Calculated properties

Q: What does DFT-HSE06 give for the (110) surface of NaO3Cl (P213) (9.3 Å thick)?
A: The calculated band gap is 6.55 eV.

Q: What does BEEF-vdW give for the (010) surface of MgCdS2 (Pmc21) (21.1 Å film)?
A: The EA is 4.29 eV.

Task: estimate the DFT-PBEsol result for the (11-20) surface of InAl3PAs3 (R3m) (4.1 Å thick).
Answer: specific surface energy 0.64 J m-2

Q: What does MS1 give for the (11-20) surface of HfAuAl (P-6m2) (4.4 Å thick)?
A: The electron work function is 4.40 eV.

Q: What does DFT-r2SCAN give for a Mg_Sn (q = 0) center in Mg5Sn2 (C2/c) (28 atoms per supercell)?
A: The D(E) averaged from about 0.4 eV below to about 0.4 eV above EF is 0.325 states/eV per atom.

Q: What does DFT-PBEsol give for a Ti_Nb center in NbW3Mo2C3 (P3m1) (on 1 of 4 sublattice sites)?
A: The D(E) averaged from about 0.4 eV below to about 0.4 eV above EF is 0.426 states/eV per atom.

Task: estimate the r²SCAN+D3(BJ) result for InGaSe2 (Pmm2).
Answer: formation energy from the elements -0.65 eV per atom

Q: What does DFT-r2SCAN give for a Va_N (q = 0) center (site 1 of 2) in beta-Si3N4 (28 atoms per supercell)?
A: The average outward displacement of the defect's nearest neighbors is -0.078 angstrom and the largest atomic shift in the host crystal is 0.080 angstrom.

Task: estimate the DFT (LDA) result for a Pt_Ni center in Li2NiCuO4 (P2/m) (on 1 of 4 sublattice sites).
Answer: D(E) averaged from about 0.4 eV below to about 0.4 eV above EF 0.223 states/eV per atom

Task: estimate the HSE06+D3(BJ) result for a Sb_S center in WMoSSe3 (Pmm2) (on 1 of 8 sublattice sites) (remark: doubtful).
Answer: total magnetic moment per cell 0.250 μ_B and largest single-site spin moment (m_max) 0.053 μ_B

Task: estimate the DFT-r2SCAN result for the (110) surface of Fe3Co2Ni3 (P4mm) (6.9 Å film).
Answer: magnetization M 1.87 μB per atom

Task: estimate the HSE06+D3(BJ) result for a neutral Se vacancy (site 2 of 2) in Hf2S2SeTe (P1) (24-atom cell).
Answer: D(E) averaged from about 0.4 eV below to about 0.4 eV above EF 0.262 states/eV per atom